Simulation summary

compound  symmetry  case  method  result
Au2Ge4HfZr  #99  197Au Mössbauer spectrum  r²SCAN  Mössbauer quadrupole splitting of gold 0.72 mm/s; electric field gradient (EFG) V_zz at gold nuclei 6.74 ×10²¹ V/m²; EFG asymmetry (Au) 0.01
AuNi14Pt  #38  197Au Mössbauer spectrum  r²SCAN  Mössbauer quadrupole splitting of gold -1.35 mm/s; electric field gradient (EFG) V_zz at gold nuclei -12.4 ×10²¹ V/m²; EFG asymmetry (Au) 0.43
IrRhTa  #194  193Ir Mössbauer spectrum  r²SCAN  Mössbauer quadrupole splitting of iridium -2.20 mm/s; electric field gradient (EFG) V_zz at iridium nuclei -14.3 ×10²¹ V/m²; EFG asymmetry (Ir) 0.00
Al4AuCa  #63  197Au Mössbauer spectrum  r²SCAN  Mössbauer quadrupole splitting of gold 0.52 mm/s; electric field gradient (EFG) V_zz at gold nuclei 4.38 ×10²¹ V/m²; EFG asymmetry (Au) 0.91
IrNi  #51  193Ir Mössbauer spectrum  r²SCAN  Mössbauer quadrupole splitting of iridium -1.05 mm/s; electric field gradient (EFG) V_zz at iridium nuclei -6.81 ×10²¹ V/m²; EFG asymmetry (Ir) 0.12
Sr2Cu3AuAs4  P-4m2  197Au Mössbauer spectrum  r²SCAN  Mössbauer quadrupole splitting of gold -0.07 mm/s; electric field gradient (EFG) V_zz at gold nuclei -0.67 ×10²¹ V/m²; EFG asymmetry (Au) 0.00
Al2IrMn2RhTi2  #115  193Ir Mössbauer spectrum  r²SCAN  Mössbauer quadrupole splitting of iridium 0.85 mm/s; electric field gradient (EFG) V_zz at iridium nuclei 5.45 ×10²¹ V/m²; EFG asymmetry (Ir) 0.30
Al2IrLa8  #12  193Ir Mössbauer spectrum  r²SCAN  Mössbauer quadrupole splitting of iridium 3.47 mm/s; electric field gradient (EFG) V_zz at iridium nuclei 22.4 ×10²¹ V/m²; EFG asymmetry (Ir) 0.12
AuIn2Pt  #164  197Au Mössbauer spectrum  r²SCAN  Mössbauer quadrupole splitting of gold -4.11 mm/s; electric field gradient (EFG) V_zz at gold nuclei -38.8 ×10²¹ V/m²; EFG asymmetry (Au) 0.00
Au2Pd3Zr  #65  197Au Mössbauer spectrum  r²SCAN  Mössbauer quadrupole splitting of gold -1.12 mm/s; electric field gradient (EFG) V_zz at gold nuclei -10.6 ×10²¹ V/m²; EFG asymmetry (Au) 0.01
AuNi3Pt2  #123  197Au Mössbauer spectrum  r²SCAN  Mössbauer quadrupole splitting of gold 0.70 mm/s; electric field gradient (EFG) V_zz at gold nuclei 6.63 ×10²¹ V/m²; EFG asymmetry (Au) 0.00
AuSiY  #47  197Au Mössbauer spectrum  r²SCAN  Mössbauer quadrupole splitting of gold 3.84 mm/s; electric field gradient (EFG) V_zz at gold nuclei 36.2 ×10²¹ V/m²; EFG asymmetry (Au) 0.05
AsAuLa4Te2  #10  197Au Mössbauer spectrum  r2SCAN+rVV10  Mössbauer quadrupole splitting of gold -2.15 mm/s; electric field gradient (EFG) V_zz at gold nuclei -18.9 ×10²¹ V/m²; EFG asymmetry (Au) 0.67
InIrY3  #69  193Ir Mössbauer spectrum  r²SCAN  Mössbauer quadrupole splitting of iridium -0.59 mm/s; electric field gradient (EFG) V_zz at iridium nuclei -3.80 ×10²¹ V/m²; EFG asymmetry (Ir) 0.30
NbNi2Ir  Pmmn  193Ir Mössbauer spectrum  r²SCAN  Mössbauer quadrupole splitting of iridium 2.57 mm/s; electric field gradient (EFG) V_zz at iridium nuclei 16.4 ×10²¹ V/m²; EFG asymmetry (Ir) 0.28
AuPt4  #71  197Au Mössbauer spectrum  r²SCAN  Mössbauer quadrupole splitting of gold 0.13 mm/s; electric field gradient (EFG) V_zz at gold nuclei 1.14 ×10²¹ V/m²; EFG asymmetry (Au) 0.64
AlAuCuMg3Y3  #174  197Au Mössbauer spectrum  r²SCAN  Mössbauer quadrupole splitting of gold 2.37 mm/s; electric field gradient (EFG) V_zz at gold nuclei 22.4 ×10²¹ V/m²; EFG asymmetry (Au) 0.00
CsH6IrPb  #156  193Ir Mössbauer spectrum  r²SCAN  Mössbauer quadrupole splitting of iridium -1.23 mm/s; electric field gradient (EFG) V_zz at iridium nuclei -8.01 ×10²¹ V/m²; EFG asymmetry (Ir) 0.00
Al3Ir2Mg  #65  193Ir Mössbauer spectrum  r²SCAN  Mössbauer quadrupole splitting of iridium -2.97 mm/s; electric field gradient (EFG) V_zz at iridium nuclei -19.1 ×10²¹ V/m²; EFG asymmetry (Ir) 0.24
Br6IrRbTl2  #59  193Ir Mössbauer spectrum  r2SCAN+rVV10  Mössbauer quadrupole splitting of iridium 0.23 mm/s; electric field gradient (EFG) V_zz at iridium nuclei 1.50 ×10²¹ V/m²; EFG asymmetry (Ir) 0.13
AuPd6V2  #12  197Au Mössbauer spectrum  r²SCAN  Mössbauer quadrupole splitting of gold -1.81 mm/s; electric field gradient (EFG) V_zz at gold nuclei -16.8 ×10²¹ V/m²; EFG asymmetry (Au) 0.29
Au2Pd2Zn3  #12  197Au Mössbauer spectrum  r²SCAN  Mössbauer quadrupole splitting of gold 2.23 mm/s; electric field gradient (EFG) V_zz at gold nuclei 21.0 ×10²¹ V/m²; EFG asymmetry (Au) 0.03
Ag3Au2La3  #189  197Au Mössbauer spectrum  r²SCAN  Mössbauer quadrupole splitting of gold 2.21 mm/s; electric field gradient (EFG) V_zz at gold nuclei 20.8 ×10²¹ V/m²; EFG asymmetry (Au) 0.00
AuLaSn  #194  197Au Mössbauer spectrum  r²SCAN  Mössbauer quadrupole splitting of gold 3.88 mm/s; electric field gradient (EFG) V_zz at gold nuclei 36.6 ×10²¹ V/m²; EFG asymmetry (Au) 0.00